Simulation summary

monoclinic FeSbOF<sub>6</sub> (No. 9) | r2SCAN+U | total magnetic moment per atom 0.0 μB per atom
SrLu2SnO6 (P21) | r2SCAN meta-GGA | total magnetic moment per atom 0.0 μB per atom